{"compound": "Ta3Mo5", "space_group": "Imm2", "method": "PBEsol", "density of states within about 0.2 eV of the Fermi level [states/eV per atom]": 0.488}
{"compound": "monoclinic Hf₂CoSi₂", "space_group": "C2/m", "system": "(001)-plane biaxial strain: +3%", "method": "PBEsol", "density of states within about 0.2 eV of the Fermi level [states/eV per atom]": 0.669, "energy relative to the unstrained cell [meV/atom]": 28.90, "mean in-plane stress, positive in tension [GPa]": 9.739}
{"compound": "cubic HfPo", "space_group": "Fm3̄m", "method": "HISS+SOC", "density of states within about 0.2 eV of the Fermi level [states/eV per atom]": 0.752}
{"compound": "orthorhombic Fe₂PdAl₂B₂", "space_group": "Cmmm", "system": "(001)-plane biaxial strain: -1.6%", "method": "HSE06", "density of states within about 0.2 eV of the Fermi level [states/eV per atom]": 0.213, "spin polarisation near the Fermi level [%]": -14.16, "largest spin moment on one atom [μB]": 2.005}